According to r2SCAN with HSE06 band edges, a Co-on-Si substitution in sinoite (disilicon dinitride oxide) (each chemical potential set to the energy per atom of the pure element) (remark: not checked against measurements) has a formation energy with the Fermi level at midgap of 4.95 eV and a lowest-formation-energy charge state at midgap of -1 e. According to HSE, Zn on Ga's site in zinc-blende GaSb (F-43m) (with the pure elements as reservoirs) (remark: an unsure finite-size correction; not checked against measurements) has a formation energy with the Fermi level at midgap of 0.15 eV, a lowest-formation-energy charge state at midgap of -1 e and a defect formation energy of the -1 charge state for EF at the valence band edge of 0.59 eV.